DFT results

Task: estimate the PBE0 result for cubic perovskite CsMgF3.
Answer: calculated bandgap energy 9.8 eV

Q: What does r²SCAN+rVV10 give for Rb2LaSbSe4 (space group Cm)?
A: The mean atomic volume is 32 A^3/atom.